First-principles data

Calculations on RbPuCl6 (P-31c) with r2SCAN+U yield a magnetic moment of 0.00 Bohr magnetons per atom.